DFT results

## bare Cu(111), reaction [C6H13S]* + Ru(tmm)(CO)3 → [C6H13S]Ru(tmm)(CO)2* + CO (Ru(tmm)(CO)3 = tricarbonyl(trimethylenemethane)ruthenium) at a full inhibitor layer of hexanethiol (bound by HexSH → C6H13S* + ½ H2; 6.1 per nm²), less one molecule per cell,, 1.48 nm² cell
optB88-vdW//r²SCAN+rVV10 results
remark: not checked against measurements; a structure isn't fully relaxed; from a constrained structure, not a true saddle
saddle-point energy relative to the isolated reactants: 2.81 eV
activation barrier from the adsorbed state: 3.56 eV

## gaseous SiF3(OH), name: trifluoro(hydroxy)silane
ωB97M-V//ωB97X-D3(BJ) results
remark: not checked against measurements
vertical ionization potential: 13.75 eV
adiabatic IE: 12.74 eV